According to Boltzmann equation in r2SCAN+rVV10, K4BeAs2 in R-3m has a mean lattice thermal conductivity in r2SCAN with dispersion forces at 300 K of 1.38 W/(m K).